Computed values

We ran transition-state theory on optB88-vdW//r²SCAN+rVV10 (no better than guessing on published processes) on the initial uptake of RuO4 after the inhibitor N,N-dimethylaniline (100 Pa; a layer with a one-molecule gap in each cell wherever it stays) on clean TiN(100) vs. amorphous Si3N4 (4.3 NH2/nm², 4.3 NH/nm²) (P_prec = 10 Pa) (remark: r2SCAN+rVV10 missed its lab check on sticking probabilities; first steps on ideal surfaces, not a film's selectivity; one patch of a glass that a learned potential made; the slab has a lower form; this approach missed its lab check on selectivity) and found that its lg of the uptake rate on TiN(100) relative to that on Si3N4, at 150 °C is 7.9 and its lg of the uptake rate on TiN(100) relative to that on Si3N4, at 250 °C is 7.3.